{"compound": "LaYSc2O6 (010)", "space_group": "Cm, #8", "system": "6.9 Å thick", "method": "DFT-LDA", "computed smallest direct gap [eV]": 2.763}
{"compound": "wurtzite CdTe (10-10)", "system": "15.9 Å thick", "method": "DFT-LDA", "remark": "doubtful: it includes the strain energy of another functional's geometry", "surface energy [J/m²]": 0.31}
{"compound": "Ge3Si7", "space_group": "P1, #1", "system": "neutral H at an interstitial site (H_i), supercell of 30 atoms, under germanium-rich conditions", "method": "DFT (PBEsol)", "remark": "doubtful: it includes the strain energy of another functional's geometry", "formation energy [eV]": 1.28}
{"compound": "La-123 (Ba2LaCu3O7)", "system": "N dopant on an O site (N_O) (site 4 of 4), on 1 of 14 sublattice sites", "method": "PBE+rVV10L", "remark": "doubtful", "density of states within about 0.4 eV of the Fermi level [states/eV per atom]": 0.469}
{"compound": "In3P2Sb", "space_group": "Imm2", "system": "(010) surface, 13.1 Å film", "method": "r²SCAN+rVV10", "remark": "doubtful: it includes the strain energy of another functional's geometry", "surface energy [J/m²]": 0.80}
{"compound": "alpha-quartz SiO2", "space_group": "P3221, #154", "method": "HSEsol", "computed band gap [eV]": 7.49, "observed": "band gap = 9.0 eV (quartz, approximate)"}
{"compound": "Ga3As2Sb", "space_group": "I-4m2", "system": "(100) surface, 6.2 Å film", "method": "DFT (PBEsol)", "work function [eV]": 4.75}
{"compound": "Zn2SSe", "space_group": "P3m1, #156", "method": "HSE06@PBE", "computed widest gap near the Fermi level [eV]": 2.517, "computed gap between filled and empty levels [eV]": 2.517}